Compound  Space group  Method  Screening parameter [Å⁻¹]
β-lead tellurite  -  a fit to the RPA's screening (on r2SCAN's bands)  1.29
ordered Sr₀.₅Ca₀.₅O₂  C2/m  a fit to the RPA's screening (on r2SCAN's bands)  1.47
BeAl2GeN4  I-42m  a fit to the RPA's screening (on r2SCAN's bands)  1.43
InGeSiP  Pmn2₁  a fit to the RPA's screening (on r2SCAN's bands)  1.21